DD-r2SCAN predicts that the W–Sn complex (W_In–Sn_Ga) in ZnGaInO4 (space group P2/m) (with its cations ordered, on the In site with 6 O neighbours at a mean 2.19 Å, net spin 1 μB at charge +3 and 2 μB at charge +2) (remark: the same atoms are lower as another defect; the pair isn't bound at some charges) has a configuration-coordinate difference ΔQ between the q = +3 and q = +2 equilibrium geometries of 2.68 amu^½ Å and a maximum displacement of any atom between the q = +3 and q = +2 geometries of 0.12 angstrom.
HSE06 predicts that interstitial carbon near the interfaces of SiO2 with the two polar faces of 4H-SiC (model 3) (0.6 Å into the amorphous SiO2 from interface 2, the C face, (000-1), of 4H-SiC against SiO2, bonded to 1 C + 1 O at charge +2, bonded to 1 C + 1 H + 2 Si at charge -2) (remark: one site in one model; one charge is only metastable; includes a wider rearrangement of the stack; the defect moves or rebonds away from this site; this method missed its lab check; includes rebonding) has a configuration-coordinate difference ΔQ between the -1 and -2 charge states of 23.1 amu^½ Å.
HISS predicts that the H–vacancy complex (H_i–V_Ga) in β-Ga2O3 (on the Ga site with 4 O neighbours at a mean 1.84 Å, net spin 2 μB at charge +2 and 1 μB at charge +1) (remark: the same atoms are lower as another defect) has a configuration-coordinate difference ΔQ between the q = +2 and q = +1 equilibrium geometries of 6.97 amu^½ Å and a maximum displacement of any atom between the q = +2 and q = +1 geometries of 0.68 angstrom.
DD-r2SCAN predicts that Re on C's site in C (space group Fd-3m) (net spin 2 μB at charge +1 and 1 μB at charge 0) has a configuration-coordinate difference ΔQ between the q = +1 and q = 0 equilibrium geometries of 0.19 amu^½ Å and a maximum displacement of any atom between the q = +1 and q = 0 geometries of 0.01 angstrom.